Computed values

When Pt$_{2}$GeSi (space group Pm, monoclinic) is calculated with PBEsol, the density of electronic states g(E) within roughly 0.4 eV on either side of the Fermi level is 0.261 states/eV per atom.

We ran LDA on Pd$_{\mathrm{Ni}}$ (next to 4 Co, 4 Fe and 4 Ni) in MnFeCo$_{3}$Ni$_{3}$ (space group P4mm, tetragonal) (8.33% Pd-doped) and found that its density of electronic states g(E) within roughly 0.4 eV on either side of the Fermi level is 1.367 states/eV per atom, its spin polarization near E$_{F}$ is -10.86 %, its total spin magnetic moment of the cell is 44.97 μ_B and its max. atomic spin moment m$_{s}$ is 2.663 μ_B.

We ran PBEsol on H$_{\mathrm{i}}^{0}$ in bcc W (32-atom host supercell) and found that its density of electronic states g(E) within roughly 0.4 eV on either side of the Fermi level is 0.476 states/eV per atom.

We ran rev-vdW-DF2 on Bi$_{\mathrm{S}}$ (site 1 of 4) in TaMoS$_{4}$ (space group P$\bar{3}$m1, trigonal) (1/24 substitution) (remark: doubtful: the average over energy may be far from the value at the Fermi level itself, and can even change the other way) and found that its density of electronic states g(E) within roughly 0.4 eV on either side of the Fermi level is 0.260 states/eV per atom.

We ran r2SCAN on B substituting for N (next to 6 Nb) in TaNb3N4 (space group P-6m2) (1 in 16) (remark: doubtful) and found that its density of electronic states g(E) within roughly 0.4 eV on either side of the Fermi level is 0.217 states/eV per atom.

We ran r2SCAN on V$_{\mathrm{Ge}}^{0}$ in C54 TiGe$_{2}$ (space group Fddd, orthorhombic) (36-atom host supercell) and found that its density of electronic states g(E) within roughly 0.4 eV on either side of the Fermi level is 0.439 states/eV per atom.

When S$_{\mathrm{N}}$ in ZrNbCN (space group R3m, rhombohedral) (25% S-doped) is calculated with LDA, the density of electronic states g(E) within roughly 0.4 eV on either side of the Fermi level is 0.242 states/eV per atom.

When C$_{\mathrm{i}}^{0}$ in TiHfNbC$_{3}$ (space group P3m1, trigonal) (24-atom host supercell) is calculated with PBE, the density of electronic states g(E) within roughly 0.4 eV on either side of the Fermi level is 0.278 states/eV per atom.

When Sb$_{\mathrm{Ge}}$ in a sheet of Al$_{2}$GeI$_{2}$ (1/7 substitution) is calculated with LDA, the density of electronic states g(E) within roughly 0.4 eV on either side of the Fermi level is 0.235 states/eV per atom.

When V$_{\mathrm{Al}}^{0}$ in MoSi2-type AlAu$_{2}$ (27-atom host supercell) is calculated with PBEsol, the density of electronic states g(E) within roughly 0.4 eV on either side of the Fermi level is 0.286 states/eV per atom.

When V$_{\mathrm{Ti}}^{0}$ (site 2 of 2) in ZrTiN$_{2}$ (space group C2/m, monoclinic) (24-atom host supercell) is calculated with PBE, the density of electronic states g(E) within roughly 0.4 eV on either side of the Fermi level is 0.335 states/eV per atom.

We ran PBE on Ca1 Li2 Rb1 Se4 (space group Cm) (remark: doubtful) and found that its density of electronic states g(E) within roughly 0.4 eV on either side of the Fermi level is 0.206 states/eV per atom.

When F substituting for O in RuO2 (space group P42/mnm) (1 in 16) is calculated with PBEsol, the density of electronic states g(E) within roughly 0.4 eV on either side of the Fermi level is 0.621 states/eV per atom.

When Hg substituting for Al in Ta4AlC3 (space group P63/mmc) (12.5% Hg) is calculated with PBEsol, the density of electronic states g(E) within roughly 0.4 eV on either side of the Fermi level is 0.260 states/eV per atom.

When NbWS$_{4}$ (space group P$\bar{6}$m2, hexagonal) is calculated with r2SCAN, the density of electronic states g(E) within roughly 0.4 eV on either side of the Fermi level is 0.351 states/eV per atom.

When Nb$_{4}$TaC$_{4}$N (space group Amm2, orthorhombic) is calculated with PBE, the density of electronic states g(E) within roughly 0.4 eV on either side of the Fermi level is 0.686 states/eV per atom and the formation energy referenced to the Amm2 phases of Nb$_{4}$TaN$_{5}$ and Nb$_{4}$TaC$_{5}$ is -12.10 meV atom⁻¹.